At the HSE06 + SOC level, mobile electrons in orthorhombic Na2AuAs (space group Cmcm) shows a Seebeck coefficient at 600 K (doping 1e+18 per cm³) of -481 μV/K, a Seebeck coefficient at 600 K (doping 1e+19 per cm³) of -290 μV/K and a Seebeck coefficient at 600 K (doping 1e+20 per cm³) of -122 μV/K.